Calculated properties

crystal  space group  case  theory  remark  result
alpha-quartz SiO2  P3221, trigonal  C dopant on an O site adjacent to a K interstitial defect (C_O–K_i)  r2SCAN  C_O–K_i(+2) may not be converged  (2+/+) CTL above the VBM 0.69 eV
Ag5 O4 P1 Se1  P4/nmm, tetragonal  H interstitial defect (H_i)  HSE06  -  (+/0) CTL above the VBM 1.33 eV; (+/0) CTL below the CBM 0.02 eV
defect chalcopyrite HgAl2Se4  I-4  interstitial H  DD-RSH-CAM  -  (+/-) CTL above the VBM 2.38 eV; (+/-) CTL below the CBM 0.52 eV
zircon (ZrSiO4)  -  H interstitial defect adjacent to a H interstitial defect (H_i–H_i)  HSE06  -  (2+/0) CTL above the VBM 3.86 eV; (2+/0) CTL below the CBM 2.60 eV; (0/2-) CTL above the VBM 5.59 eV; (0/2-) CTL below the CBM 0.86 eV